Sr2CuWO6 in I4/m
functional: r²SCAN
density of states effective mass for electrons: 7.0 mₑ
CB effective density of states at 300 K: 4.7e+20 per cm³
energy separation to the next conduction band of the same spin: 1.50 eV
effective hole mass: 1.8 mₑ
hole DOS effective mass: 6.1 mₑ
effective density of states in the valence band at 300 K: 3.8e+20 per cm³